{"formula": "hafnium dioxide", "sg": "Pca21", "case": "Zr_Hf-O_i pair, charge -1, spin 1/2, about C1 symmetry, nucleus: O with 1 O at 2.00 Å and 4 Hf at 2.07 to 2.88 Å, part of the defect and with the most spin", "xc": "HSE06", "remark": "this charge is never the stable one; the electron may be partly the host's own", "oxygen-17 hyperfine interaction tensor eigenvalue closest to zero [MHz]": 25.3, "¹⁷O principal hyperfine coupling constant (middle by magnitude) [MHz]": 26.5, "¹⁷O A-tensor eigenvalue of largest magnitude [MHz]": -247, "core spin-polarisation contribution to A_iso(¹⁷O) [MHz]": 78.5}
{"formula": "theta-aluminium oxide", "sg": "C2/m", "case": "Hf_Al-N_O pair, charge -1, spin 1/2, on the Al site with 6 O at a mean 1.93 Å and the O site with 4 Al at a mean 1.93 Å, about Cs symmetry, nucleus: O with 3 Al at 1.77 to 1.86 Å, 3.4 Å from the atom with the most spin", "xc": "HSE06", "oxygen-17 hyperfine interaction tensor eigenvalue closest to zero [MHz]": -31.8, "¹⁷O principal hyperfine coupling constant (middle by magnitude) [MHz]": -31.9, "¹⁷O A-tensor eigenvalue of largest magnitude [MHz]": -42.2, "core spin-polarisation contribution to A_iso(¹⁷O) [MHz]": 2.07}
{"formula": "α-quartz silicon dioxide", "case": "C_O-Li_i pair, charge 0, spin 1/2, about C1 symmetry, nucleus: O with 2 Si at 1.61 to 1.62 Å, 2.8 Å from the atom with the most spin", "xc": "HSE06", "oxygen-17 hyperfine interaction tensor eigenvalue closest to zero [MHz]": 1.26, "¹⁷O principal hyperfine coupling constant (middle by magnitude) [MHz]": 1.31, "¹⁷O A-tensor eigenvalue of largest magnitude [MHz]": -13.4, "core spin-polarisation contribution to A_iso(¹⁷O) [MHz]": 3.83}
{"formula": "monoclinic ZrO2", "sg": "P21/c", "case": "Mn on Zr's site, charge +1, spin 2, about C1 symmetry, nucleus: O with 1 Mn at 2.05 Å and 2 Zr at 2.36 to 2.37 Å, 2.05 Å from the atom with the most spin", "xc": "HSE06", "oxygen-17 hyperfine interaction tensor eigenvalue closest to zero [MHz]": 18.7, "¹⁷O principal hyperfine coupling constant (middle by magnitude) [MHz]": 20.5, "¹⁷O A-tensor eigenvalue of largest magnitude [MHz]": -77.0, "core spin-polarisation contribution to A_iso(¹⁷O) [MHz]": 26.9}